Computed values

At the HSE06-D3(BJ)//r2SCAN+rVV10 level, the reaction O-Zr(C5H5)(NMe2)2* + O3 → O-Zr(C5H5)(NMe2)(NMeCH2-OOOH)* (oxidant's insertion; following O-H* + ZrCp(NMe2)3 → O-Zr(C5H5)(NMe2)2* + HNMe2; the grafted Zr is bonded to one O of the surface) on α-cristobalite SiO2(101) with 4.9 Q3 silanols (single Si-OH) per nm² (1.63 nm² simulation cell) (remark: not checked against measurements; a higher saddle may lie on the way; a lower path may exist; one determinant describes ozone poorly) shows an energy of the transition state above the separated reactants of -0.22 eV and an energy barrier of the reverse step of 2.47 eV.